Crystal & Space group & Case & Functional & Remark & Result \\
\hline
Nb$_{2}$AsP & Imm2 & selenium substituting for arsenic, 20% Se-doped & TPSS & - & density of states N(E) averaged over approximately E$_{F}$ ± 0.4 eV 0.267 states/eV per atom \\
Mo$_{2}$WTa$_{3}$ & Amm2 & neutral antisite tantalum on the molybdenum sublattice (8-fold site), 24-atom simulation cell & r2SCAN+SOC & - & density of states N(E) averaged over approximately E$_{F}$ ± 0.4 eV 0.717 states/eV per atom \\
Ti3NbN4 & Cmmm & - & WC & - & density of states N(E) averaged over approximately E$_{F}$ ± 0.4 eV 0.441 states/eV per atom \\
Sn$_{2}$Ga$_{3}$Ba & P$\bar{3}$m1 & - & WC & doubtful & density of states N(E) averaged over approximately E$_{F}$ ± 0.4 eV 0.379 states/eV per atom \\
cubic Sn$_{3}$Y & - & hafnium substituting for yttrium, 25% Hf-doped & MS2 & doubtful & density of states N(E) averaged over approximately E$_{F}$ ± 0.4 eV 0.521 states/eV per atom \\
AlRe$_{2}$B$_{2}$ & Cmmm & neutral vacancy on the boron sublattice, 25-atom simulation cell & DFT-PBEsol & - & density of states N(E) averaged over approximately E$_{F}$ ± 0.4 eV 0.302 states/eV per atom \\
IrLaSi$_{3}$ & I4mm & neutral lanthanum interstitial, 25-atom simulation cell & DFT-PBEsol & - & density of states N(E) averaged over approximately E$_{F}$ ± 0.4 eV 0.362 states/eV per atom \\
Nb4Se7Te & P3m1 & neutral Te-on-Se antisite (site 2 of 7), 36-atom cell & PBE+D3(BJ) & doubtful & density of states N(E) averaged over approximately E$_{F}$ ± 0.4 eV 0.735 states/eV per atom \\
NbTa$_{2}$N$_{3}$ & Pmm2 & - & DFT-PBEsol & doubtful & density of states N(E) averaged over approximately E$_{F}$ ± 0.4 eV 0.119 states/eV per atom \\
Pd$_{5}$Sr & P6/mmm & neutral vacancy on the palladium sublattice (6-fold site), 36-atom simulation cell & DFT (LDA) & - & density of states N(E) averaged over approximately E$_{F}$ ± 0.4 eV 0.816 states/eV per atom \\
SnCdSb$_{2}$ & R3m & - & PBE+D3 & - & density of states N(E) averaged over approximately E$_{F}$ ± 0.4 eV 0.235 states/eV per atom \\
Al2Cu & Immm & Ga substituting for Al, 1 in 18 & DFT (LDA) & - & density of states N(E) averaged over approximately E$_{F}$ ± 0.4 eV 0.337 states/eV per atom \\
In$_{4}$BAs$_{2}$Sb$_{3}$ & Cm & - & DFT-PBE & - & density of states N(E) averaged over approximately E$_{F}$ ± 0.4 eV 0.104 states/eV per atom \\
Si2CGe & P3m1 & - & GFN1-xTB (tight binding) & - & density of states N(E) averaged over approximately E$_{F}$ ± 0.4 eV 0.069 states/eV per atom \\
CoNiSi$_{4}$ & R$\bar{3}$m & gold substituting for nickel, site fraction 1/4 & DFT (LDA) & - & density of states N(E) averaged over approximately E$_{F}$ ± 0.4 eV 0.209 states/eV per atom \\
Ti$_{2}$SiGe & P2/m & antimony substituting for germanium, ε$_{biaxial}$ = +1.5%, strain plane (001) in the ordered-cell basis, doping level 1/6 & DFT-PBE & - & density of states N(E) averaged over approximately E$_{F}$ ± 0.4 eV 0.660 states/eV per atom \\
Ti$_{4}$C$_{3}$N & R$\bar{3}$m & boron substituting for nitrogen, site fraction 1/4 & DFT-PBEsol & - & density of states N(E) averaged over approximately E$_{F}$ ± 0.4 eV 0.188 states/eV per atom \\
BeGePAs & R3m & S substituting for As, 14.3% S & PBE+D3 & - & density of states N(E) averaged over approximately E$_{F}$ ± 0.4 eV 0.122 states/eV per atom \\
WNbSe2Te2 & P3m1 & neutral Nb vacancy, 24-atom cell & PBE+D3(BJ) & - & density of states N(E) averaged over approximately E$_{F}$ ± 0.4 eV 0.295 states/eV per atom \\
Ba2ZrNbO6 & P4/mmm & neutral Ba vacancy, 30-atom cell & DFT-r2SCAN & - & density of states N(E) averaged over approximately E$_{F}$ ± 0.4 eV 0.085 states/eV per atom \\
Hf3Ni2Si3 & Cmcm & - & r2SCAN+rVV10 & - & density of states N(E) averaged over approximately E$_{F}$ ± 0.4 eV 0.456 states/eV per atom \\
WTaSi$_{4}$ & Cmmm & neutral antisite tantalum on the tungsten sublattice, 36-atom simulation cell & DFT-PBE & - & density of states N(E) averaged over approximately E$_{F}$ ± 0.4 eV 0.240 states/eV per atom \\
LaYRe4Si2C2 & Amm2 & - & PW91 & - & density of states N(E) averaged over approximately E$_{F}$ ± 0.4 eV 0.527 states/eV per atom \\
NbTaN$_{2}$ & Imm2 & boron substituting for nitrogen (next to 4 Nb and 2 Ta), 12.5% B-doped & r2SCAN+SOC & doubtful & density of states N(E) averaged over approximately E$_{F}$ ± 0.4 eV 0.337 states/eV per atom \\
beta-lanthanum & - & lithium on a lattice site, site fraction 1/27 & r2SCAN+SOC & doubtful: the cells may differ in a second way, such as a distortion that only some of them made, so their differences needn't come from the stated change & density of states N(E) averaged over approximately E$_{F}$ ± 0.4 eV 1.481 states/eV per atom \\
Pb$_{12}$Ca$_{3}$Sr & Im$\bar{3}$m & - & PBE+D3(BJ) & doubtful & density of states N(E) averaged over approximately E$_{F}$ ± 0.4 eV 0.484 states/eV per atom \\
NbTaC & P3m1 & vanadium substituting for niobium, site fraction 1/9 & DFT-PBEsol & - & density of states N(E) averaged over approximately E$_{F}$ ± 0.4 eV 0.399 states/eV per atom \\
Al$_{3}$Co & P4/mmm & manganese substituting for cobalt, site fraction 1/8 & DFT-r2SCAN & - & density of states N(E) averaged over approximately E$_{F}$ ± 0.4 eV 0.432 states/eV per atom; spin polarization near the Fermi level -4.50 %; total spin magnetic moment of the cell 2.189 μB; maximum spin magnetic moment on a single atom 2.845 μB \\
PtBaP & P2$_{1}$3 & - & DFT (LDA) & - & density of states N(E) averaged over approximately E$_{F}$ ± 0.4 eV 0.402 states/eV per atom \\
GaInAsSb & R3m & ε$_{biaxial}$ = +1.5%, strain plane (0001) in the ordered-cell basis & DFT-PBEsol & - & density of states N(E) averaged over approximately E$_{F}$ ± 0.4 eV 0.107 states/eV per atom \\
In$_{2}$PSb & R$\bar{3}$m & tin substituting for antimony, 25% Sn-doped & DFT-r2SCAN & - & density of states N(E) averaged over approximately E$_{F}$ ± 0.4 eV 0.403 states/eV per atom \\
rock-salt yttrium antimonide & Fm$\bar{3}$m & hafnium substituting for yttrium, site fraction 1/16 & DFT-PBE & - & density of states N(E) averaged over approximately E$_{F}$ ± 0.4 eV 0.185 states/eV per atom \\